Crystal	System	Theory	Remark	Log10 of the equilibrium constant at 25 °C
solution-phase exchange [B(OH)4]⁻ + H2O2 ⇄ [B(HO2)(OH)3]⁻ + H2O (solvent: water)	ligand, in any protonation state: peroxide	LC-ωPBE-D3(BJ)/SMD//B3LYP-D4 with no outer waters	not checked against measurements, and ωB97M-V/SMD's mean absolute error on binding constants is 8.1 log units	2.7
aqueous equilibrium [Sb(OH)3] + HSO4⁻ + H⁺ ⇌ [Sb(SO4)(OH)(H2O)2]	ligand, in any protonation state: sulfate	LC-ωPBE-D3(BJ)/SMD//B3LYP-D4 with no outer waters and a literature proton hydration energy	not checked against measurements, and ωB97M-V/SMD's mean absolute error on binding constants is 8.1 log units	-2.7
the aqueous equilibrium [Ge(C2O4)(OH)2(H2O)2] + C2H2O4 ⇌ [Ge(C2O4)2(H2O)2] + 2 H2O	ligand, in any protonation state: oxalate	PBE0-D3(BJ)/SMD//B3LYP-D4 with no outer waters	not checked against measurements, and ωB97M-V/SMD's mean absolute error on binding constants is 8.1 log units	3.5
Hf(OH)4(H2O)2(aq) + H⁺ + HSO3⁻ = Hf(SO3)(OH)2(H2O)3(aq) + H2O	ligand, in any protonation state: sulfite	ωB97M-V/SMD//B3LYP-D4 with 12 explicit outer waters plus a DLPNO-CCSD(T) correction found without them	not checked against measurements, and ωB97M-V/SMD's mean absolute error on binding constants is 1.8 log units	10.4
the aqueous equilibrium [TaO(OH)3(H2O)2] + H2O2 ⇌ [Ta(O2)(OH)3(H2O)2] + H2O	ligand, in any protonation state: peroxide	r2SCAN-D4/SMD//B3LYP-D4 with 12 explicit outer waters	not checked against measurements, and ωB97M-V/SMD's mean absolute error on binding constants is 1.8 log units	4.6
[Sn(OH)4(H2O)2](aq) + C2H4O2(aq) = [Sn(C2H3O2)(OH)3(H2O)2](aq) + H2O	ligand, in any protonation state: acetate	r2SCAN-D4/SMD//B3LYP-D4 with no outer waters	not checked against measurements, and ωB97M-V/SMD's mean absolute error on binding constants is 8.1 log units	2.7
solution-phase exchange [MoO3F(H2O)2]⁻ + HF ⇄ [MoO2F2(OH)(H2O)]⁻ + H2O (solvent: water)	-	PBE0-D3(BJ)/SMD//B3LYP-D4 with 12 explicit outer waters	not checked against measurements, and ωB97M-V/SMD's mean absolute error on binding constants is 1.8 log units	-0.4
the aqueous equilibrium [TiO(OH)4]²⁻ + H4SiO4 ⇌ [Ti(H3SiO4)(OH)5]²⁻	ligand, in any protonation state: silicate	LC-ωPBE-D3(BJ)/SMD//B3LYP-D4 with no outer waters	not checked against measurements, and ωB97M-V/SMD's mean absolute error on binding constants is 8.1 log units	2.4
solution-phase exchange [VO2(OH)2]⁻ + C4H6O6 ⇄ [VO2(C4H4O6)(H2O)]⁻ + H2O (solvent: water)	ligand, in any protonation state: L-tartrate	DLPNO-CCSD(T)/CBS//B3LYP-D4 plus ωB97M-V/SMD solvation with no outer waters	not checked against measurements, and ωB97M-V/SMD's mean absolute error on binding constants is 8.1 log units; a large T1 diagnostic	5.1
[As(OH)3](aq) + H4SiO4(aq) = [As(H3SiO4)(OH)2](aq) + H2O	ligand, in any protonation state: silicate	LC-ωPBE-D3(BJ)/SMD//B3LYP-D4 with no outer waters	not checked against measurements, and ωB97M-V/SMD's mean absolute error on binding constants is 8.1 log units	-1.0
the aqueous equilibrium [Sb(OH)4]⁻ + HF ⇌ [SbF(OH)3]⁻ + H2O	-	ωB97M-V/SMD//B3LYP-D4 with 12 explicit outer waters plus a DLPNO-CCSD(T) correction found without them	not checked against measurements, and ωB97M-V/SMD's mean absolute error on binding constants is 1.8 log units	8.7
VO2(H2O)4+ + C3H4O4 = VO2(C3H4O4)(H2O)3+ + H2O (aqueous)	ligand, in any protonation state: malonate	LC-ωPBE-D3(BJ)/SMD//B3LYP-D4 with no outer waters	not checked against measurements, and ωB97M-V/SMD's mean absolute error on binding constants is 8.1 log units	-0.9